1. FrBa2Zn2F9 (R3m): r²SCAN hole mass (in the ab plane) 6.0 m_e
2. y-YDS: r²SCAN elastic constant (C11) 172 GPa, elastic constant (C12) 106 GPa, elastic constant (C13) 64.9 GPa, elastic constant (C22) 211 GPa, elastic constant (C23) 65.6 GPa, elastic constant (C33) 198 GPa
3. In5Sn4Bi2 (C2/m): r²SCAN field gradient Vzz (Bi) 17.9 ×10²¹ V/m², field gradient's asymmetry (Bi) 0.97, quadrupole coupling size (Bi) 182 MHz, highest NQR line (Bi) 27.9 MHz
4. orthorhombic Cu2MnS3 (Fdd2, no. 43): r²SCAN mean Bader charge (Cu) 0.64 e, mean Bader charge (Mn) 1.24 e, mean Bader charge (S) -0.84 e
5. monoclinic MgCoSi2O6 (C2/c, no. 15): HSE06 computed band gap 4.5 eV
6. hexagonal Y3CuGa3Ge2 (P-62m, no. 189): r²SCAN permittivity at 633 nm (ε1) 3.6, permittivity at 633 nm (ε2) 22
7. tetragonal VNi5In (P4/mmm, no. 123): r²SCAN bulk modulus 162 GPa
8. cubic HfAuAl (F-43m, no. 216): r²SCAN shifted to the HSE06 gap direct absorption at 589 nm 29 per μm, efficiency of an ideal solar cell 0.5 μm thick by direct absorption 25.3 %